First-principles data

TaVO5 (P-1); PBEsol+U (remark: doubtful: it includes the strain energy of another functional's geometry); energy of mixing from Ta2O5 and V2O5 in the C2/c structure 19.98 meV/atom